LiInSe2 (space group R-3m) was studied in r2SCAN meta-GGA, where its formation energy per atom equals -0.99 eV/atom.

CaGaAl (space group P4/nmm) was studied in r2SCAN meta-GGA, where its formation energy per atom equals -0.47 eV/atom.

Ga₅Ba₅Ge (space group No. 187) was studied in r2SCAN meta-GGA, where its formation energy per atom equals -0.55 eV/atom.

Sr2Pd3Bi (space group R-3m) was studied in r2SCAN meta-GGA, where its formation energy per atom equals -0.65 eV/atom.

Y₃CS₂ (space group No. 71) was studied in r2SCAN meta-GGA, where its formation energy per atom equals -1.80 eV/atom.

Al₂Ni₄Y₃ (space group No. 12) was studied in r2SCAN meta-GGA, where its formation energy per atom equals -0.54 eV/atom.

GaSr₂Si (space group No. 38) was studied in r2SCAN meta-GGA, where its formation energy per atom equals -0.54 eV/atom.

Pu₂CrBa₃O₉ (space group No. 164) was studied in r2SCAN meta-GGA, where its formation energy per atom equals -3.10 eV/atom.

Bi₃SnZnLa₂ (space group No. 115) was studied in r2SCAN+rVV10, where its formation energy per atom equals -0.72 eV/atom.

Within r2SCAN meta-GGA, PtPd₂Sb (space group No. 216) is found to have a formation energy per atom of -0.30 eV/atom.

Pt₆RhLa₂B (space group No. 166) was studied in r2SCAN meta-GGA, where its formation energy per atom equals -0.83 eV/atom.

Within r2SCAN meta-GGA, SrHF (space group Pnma) is found to have a formation energy per atom of -2.44 eV/atom.

Within r2SCAN meta-GGA, ZnCa₂Si (space group No. 11) is found to have a formation energy per atom of -0.46 eV/atom.

Within r2SCAN meta-GGA, U₂Ba₃O₄N₃ (space group No. 71) is found to have a formation energy per atom of -2.53 eV/atom.

Within r2SCAN meta-GGA, Zn₂Hf₈C₃N₃ (space group No. 164) is found to have a formation energy per atom of -1.16 eV/atom.

Lu5Ni2In4 (space group Pbam) was studied in r2SCAN meta-GGA, where its formation energy per atom equals -0.57 eV/atom.